Computed values

Within transition-state theory on RPBE, a single W atom adsorbed on a pseudomorphic Pt bilayer on Ru(0001) (remark: not checked against measurements; the adatom is metastable, as it's lower once it enters or rearranges the surface; the added element's arrangement is assumed; the prefactor is assumed, and may be tenfold off) is found to have a rate per path of hopping in the easiest direction (25 °C) of 2.9e+10 s⁻¹, a rate per path of hopping in the easiest direction (100 °C) of 1.1e+11 s⁻¹ and a rate per path of hopping in the easiest direction (250 °C) of 5.1e+11 s⁻¹.

Within RPBE on r2SCAN geometries, In diffusing by the vacancy mechanism in TiSi in Pnma (on Si's site, paired with a vacancy of Si, axes b < c < a) (remark: not checked against measurements; activation energies built on it missed their lab check) is found to have a migration barrier (along [100]) of 3.08 eV, a upper bound on the migration barrier (in all three dimensions) of 3.38 eV and a top of the highest hop in which the guest moves (above the lowest guest-vacancy pair) of 2.54 eV.

Rh substituting for In in zinc-blende InP in F-43m (net spin 1 μB at charge +1 and 2 μB at charge 0) was studied in HISS (remark: the spin is unsure; such values missed their lab check), where its emission width at 0 K (electron capture at charge +1) equals 0.16 eV and its emission width at 0 K (hole capture at charge 0) equals 0.15 eV.

C substituting for Al adjacent to Ca substituting for Al in alpha-Al2O3 (charge -3, C1 symmetry, local vibrational mode: the only one found about its light atoms) was studied in r2SCAN, where its share of the mode's kinetic energy (on the defect's C) equals 0.55, its share of the mode's kinetic energy (on an O 1.41 Å from the defect's C) equals 0.34, its share of the mode's kinetic energy (on an O 1.48 Å from the defect's C) equals 0.05 and its angle of the motion from the c axis (for the defect's C) equals 55 degrees.

An In atom (bonded to 6 O at 2.14 to 2.32 Å) in amorphous In-Zn mixed oxide with a molar In-to-Zn ratio of 1:3 (defect-free, quenched sample 7) was studied in r2SCAN with semicore states (remark: such values missed their lab check, which had only other elements; a learned potential made the glass), where its quadrupole coupling C_Q of ¹¹⁵In equals 90 MHz.

Within RPBE//r2SCAN+rVV10, the reaction O-Hf(C5H5)2Me* + H2O → O-Hf(C5H5)2(OH)* + CH4 (co-reactant's ligand exchange; following O-H* + HfCp2Me2 → O-Hf(C5H5)2Me* + CH4; the grafted Hf is bonded to one O of the surface) on α-cristobalite SiO2(101) with 4.9 single silanols per nm² (1.63 nm² cell) (remark: r2SCAN+rVV10 missed its lab check on barriers; the saddle may be that of another motion) is found to have an activation barrier (from the adsorbed state) of 1.12 eV, a transition-state energy (relative to the separated reactants) of 0.80 eV and a reverse barrier (from the adsorbed products) of 2.39 eV.

N substituting for C adjacent to a Si monovacancy in 4H-SiC in P6_3mc (on the hexagonal site of C and the quasi-cubic site of Si, net spin 1 μB at charge 0 and 2 μB at charge -1) was studied in HISS (remark: may be a broken-symmetry spin state; such barriers missed their lab check, and real ones can be far lower), where its Marcus capture barrier (electron capture at charge 0) equals 1.34 eV, its classical capture barrier from the configuration-coordinate curves (hole capture at charge -1) equals 1.50 eV and its Marcus capture barrier (hole capture at charge -1) equals 1.72 eV.

Ti substituting for Hf adjacent to H in an interstitial position in monoclinic HfO2 (charge 0, C1 symmetry, local vibrational mode: the highest of 3, mainly a stretch of O-H) was studied in HSE06 at r2SCAN's lattice (remark: rough, as the stretch pulls hard on its neighbours), where its harmonic wavenumber equals 3418 cm-1.

the reaction Hf(N(CH3)2)(Cp)* → Hf(N(CH3)2)* + (Cp)* on Si-terminated HfSi(210) (axes b < c < a) was studied in harmonic transition-state theory on rev-vdW-DF2 (remark: this method missed its lab check on barriers; the saddle has no imaginary mode on a rigid slab; a much lower path may exist), where its log10 of the forward rate constant in s⁻¹ (200 °C) equals -9.6, its log10 of the forward rate constant in s⁻¹ (300 °C) equals -5.7, its log10 of the forward rate constant in s⁻¹ (400 °C) equals -3.0 and its log10 of the backward rate constant in s⁻¹ (300 °C, per site at unit coverages) equals 6.8.

OH⁻-mediated Si–N bond breaking in the SiF3-N(SiH3)2 cluster model of silicon nitride in water (2 further explicit waters, etchant at 1 mol/L, associative path) was studied in ωB97M-V/SMD//B3LYP-D4 (remark: this method missed its lab check), where its electronic energy of the reactant complex relative to the separated reactants equals -21.3 kJ/mol, its electronic energy of the intermediate relative to the separated reactants (adduct) equals -165.7 kJ/mol, its electronic energy of the second transition state relative to the separated reactants (Si-N breaks and 2 H transfers) equals -69.7 kJ/mol and its electronic energy of the product complex relative to the separated reactants equals -181.5 kJ/mol.

Within r2SCAN molecular dynamics, one impact of a neutral 15 eV Ar atom on WS2 in the monolayer limit (incident along the normal, aimed at a point 0.1 Å from the highest W atom, on a line that passes 1.77 Å from S at the top and 1.80 Å from S at the top, slab at 0 K) (remark: not checked against measurements; one trajectory, not a mean) is found to have a number of the slab's bonds left broken of 0.00.

Within PBE0-D3(BJ)//ωB97X-D3(BJ), the gas-phase dissociative ionization e⁻ + BMe2(CH2Ph) → BMe2⁺ + CH2Ph + 2 e⁻ (remark: not checked against measurements) is found to have a thermochemical threshold energy at 0 K of 9.82 eV.

the reaction ZrCpCl3* → ZrCpCl2* + Cl* on Al-terminated D023-ZrAl3(110) was studied in harmonic transition-state theory on r2SCAN+rVV10//rev-vdW-DF2 (remark: the same calculation in rev-vdW-DF2 missed its lab check on barriers), where its log10 of the forward rate constant in s⁻¹ (200 °C) equals 11.4, its log10 of the forward rate constant in s⁻¹ (300 °C) equals 11.6, its log10 of the forward rate constant in s⁻¹ (400 °C) equals 11.7, its log10 of the backward rate constant in s⁻¹ (300 °C, per site at unit coverages) equals 6.8 and its log10 of the reaction probability per collision from the gas (300 °C) equals 0.0.

Within HSE06-D3//r2SCAN+rVV10, trisilylamine (TSA) on the bare AlN(10-10) surface (coverage 1.08 per nm², reacted: split into Si3NH7 (on N) and 2 × H (on Al), 2 Si-H bonds opened) (remark: not checked against measurements; other products may be lower) is found to have a reactive adsorption energy from the gas (negative if exothermic) of -5.76 eV.

Within rev-vdW-DF2, SiHCl3 adsorbed on Si-terminated TaSi2(10-12) precovered with 15.7 F per nm² (1.53 nm² cell) (remark: the surface itself rearranges; the layer rearranges into a lower form than its reference; the layer has a lower arrangement that the search missed; the search may have missed a lower arrangement of the layer; may include a further rebuilding of the surface) is found to have a net Bader charge on the adsorbate of 0.04 e, a work function change on adsorption of -0.11 eV and a highest harmonic wavenumber of the adsorbate of 2235 cm-1.

Within r2SCAN+rVV10//rev-vdW-DF2, the reaction Ti(N(CH3)2)2Cl2* → Ti(N(CH3)2)2Cl* + Cl* on Si/Ti-terminated C54-TiSi2(131) (axes a < b < c) (remark: the same calculation in rev-vdW-DF2 missed its lab check; the saddle has no imaginary mode on a rigid slab; it probably has a faster way to split) is found to have an activation barrier from the adsorbed reactant of 0.64 eV and an energy of the transition state relative to the gas-phase reactant of -2.91 eV.